Calculated properties

AuGa in Pnma by WC (remark: doubtful: the k-mesh, or the interpolation on it, may be too coarse) -> mean density of states in a window of roughly ±0.4 eV centred on E$_F$ 0.258 states/eV per atom
GaInSc$_2$N$_4$ in Pmm2 by rSCAN (remark: doubtful: it includes the strain energy of another functional's geometry) -> ΔE$_f$ -1.07 eV/atom
Al$_6$AsNSb$_4$ in P3m1 by revPBE+D3(BJ) -> mean density of states in a window of roughly ±0.4 eV centred on E$_F$ 0.117 states/eV per atom
AlSc$_3$N$_4$ in I4/mmm, Pb at the Al position (Pb$_{Al}$), 1 out of 4 by PET-MAD-S 1.6 (machine-learned potential) -> substitution energy 4.82 eV
Ag$_3$LiLa$_2$ in R$\bar{3}$m by PET-OMAD-S (machine-learned potential) -> ΔE$_f$ -0.25 eV/atom
SnGeBi$_4$Te$_8$ in C2/m, freestanding sheet, 1-layer slab by HSE06@PBE -> IP 5.13 eV
GaIn$_2$YN$_4$ in Cm, (010) face, 8.9 Å thin film by DFT-PBE -> EA 3.78 eV
Al$_3$AsSb$_2$ in Imm2, (010) face, 12.7 Å thin film by DFT-PBEsol -> surface energy 0.63 J/m²
Nb$_2$TaCN$_2$ in P3m1, Bi at the Nb position (Bi$_{Nb}$) (next to 6 N), 1 out of 8 by PET-MAD-S 1.6 (machine-learned potential) -> substitution energy 6.88 eV
Ge$_2$STe in R3m, (11$\bar{2}$0) face, 4.0 Å thin film by DFT-PBE -> EA 3.93 eV
La3ScGa2Te9 in P31m by PBE+D3(BJ) -> reciprocal of the direction-averaged inverse hole effective mass 0.574 m_e, alloy formation enthalpy from the P3m1 parent compounds LaScTe$_3$ and LaGaTe$_3$ 6.607 meV per atom
Sc$_5$YN$_6$ in C2/m, (100) face, 14.6 Å thin film by DFT-PBE -> avg. NN distance r$_{NN}$ 2.167 Å, slab thickness between the outermost nuclei 13.05 Å, minimum interatomic distance 1.993 Å